Calculated properties

a-InGaZnO4 model prepared by cooling at 270 K/ps, Ga atom (bonded to 4 O; 3.32 Å from the defect) at interstitial H (charge -1; as a hydroxyl; nearest metals In at 2.5 Å, In at 2.5 Å, In at 2.8 Å, Zn at 2.8 Å and In at 3.0 Å); LAK on r2SCAN geometries (remark: such values missed their lab check; a learned potential made the glass; metals trap two of the electrons, and in HSE06 such forms are almost never as stable as charge +1); quadrupole coupling C_Q of ⁷¹Ga 12.3 MHz